Calculated properties

zinc-blende Si0.5Ge0.5 (F-43m), vanadium incorporated on the silicon sublattice, an ordered alloy, charge -1, spin 1, about Td symmetry, nucleus: Si with 4 Ge at 2.39 to 2.40 Å, 7.87 Å from the atom with the most spin, mean of 12 alike | r²SCAN on HSE06 geometries | atomic spin population (Voronoi partitioning) -0.003 electrons
sinoite (N2OSi2), aluminum–nitrogen complex (Al_Si–N_O), charge 0, spin 1, about C1 symmetry, nucleus: Al with 4 N at 1.78 to 1.88 Å, part of the defect, 1.88 Å from the atom with the most spin | PBEsol on HSE06 geometries (remark: the isotropic part lacks core polarization) | a_iso(²⁷Al) -17.8 MHz | ²⁷Al anisotropic hyperfine constant b (A∥ = a + 2b) 0.95 MHz
reaction Rh(cod)(Cp)* + O* → Rh(Cp)* + cyclo[CH(O)CH2CH2CHCHCH2CH2CH]* on Rh(211) precovered with 7.9 O per nm², 1.78 nm² cell, cod: 1,5-cyclooctadiene | harmonic transition-state theory on optB88-vdW//rev-vdW-DF2 (remark: the same calculation in rev-vdW-DF2 missed its lab check on clean surfaces' barriers; the surface itself rearranges; the layer rearranges into a higher form than its reference, and a lower one may exist; an adsorbate's ring lies on the surface, and has nearly left its metal; the barrier may be too high, as the path starts above the reactants' lowest state; the barrier may be too low, as DFT didn't follow the whole path; DFT didn't follow the whole path; may be too fast, as any rise to the separated fragments isn't counted) | log10 of the forward rate coefficient in s⁻¹ per surface site at 200 °C, for unit coverages of the reactants -0.5 | log10 of the forward rate coefficient in s⁻¹ per surface site at 300 °C, for unit coverages of the reactants 2.1 | log10 of the forward rate coefficient in s⁻¹ per surface site at 400 °C, for unit coverages of the reactants 3.9
wurtzite CdSe, space group P6₃mc (No. 186), doped with Cl at 1.39% of the Se sites (2.4×10^20 cm^-3), neutral dopant repeated periodically, cell clamped at the dopant-free r2SCAN+rVV10 lattice, SO coupling ignored | LAK on r²SCAN geometries (remark: the same calculation in HSE06 missed its lab check) | EF − EV 2.178 eV | energy upshift ΔE of the fundamental absorption edge 0.799 eV | electron optical effective mass 0.272 m_e | unscreened free-carrier plasma energy 1.11 eV